Calculated properties

At the DD-r2SCAN level, Re_Hf in monoclinic hafnium oxide (net spin moment: 2 μB for charge +1, 3 μB for charge 0) shows a mass-weighted structural difference ΔQ = (Σ m_i ΔR_i²)^½ between charge states +1 and 0 of 4.18 amu^½ Å and a largest atom displacement on changing charge state, +1/0 of 0.39 angstrom.
At the DD-r2SCAN level, C_O in alpha-quartz silica (spin magnetic moments of 1 and 2 μB in charge states +1 and 0, respectively, metastable in charge state +1) (remark: one charge is never the lowest (negative U)) shows a mass-weighted structural difference ΔQ = (Σ m_i ΔR_i²)^½ between charge states +1 and 0 of 2.11 amu^½ Å and a largest atom displacement on changing charge state, +1/0 of 0.21 angstrom.